[DFT-PBEsol] Fe8CuNi3 [P-3m1]: a-axis length = 2.488 angstrom, unit-cell edge length c = 24.93 angstrom, volumetric mass density = 8.528 g/cm3, average nearest-neighbor distance = 2.487 angstrom, minimum distance from Ni to its nearest neighbors = 2.485 angstrom, d_max from Ni to its first coordination shell = 2.489 angstrom
[AM05] alpha-Zr: density of states N(E) averaged over approximately E_F ± 0.2 eV = 1.038 states/eV per atom, ⟨v_F⟩ = 3.233 10⁵ m/s